r2SCAN+rVV10//rev-vdW-DF2 predicts that the reaction CH3CHCH2* → CH2CHCH2* + H* on Ru(0001) (remark: the same calculation in rev-vdW-DF2 missed its lab check) has an activation energy from the adsorbed reactant of 0.37 eV and a transition-state energy referenced to the vapour-phase reactant of -1.37 eV.
r2SCAN+rVV10//rev-vdW-DF2 gives the reaction Mo((CH3)3CN)2(N(CH3)2)2* → Mo(CH3C(CH2)(CH3)N)((CH3)3CN)(N(CH3)2)2* + H* on Mo(321) precovered with 5.4 Al per nm² (1.67 nm² surface supercell) (remark: the same calculation in rev-vdW-DF2 missed its lab check on clean surfaces' barriers) an activation energy from the adsorbed reactant of 0.82 eV and a transition-state energy referenced to the vapour-phase reactant of -2.60 eV.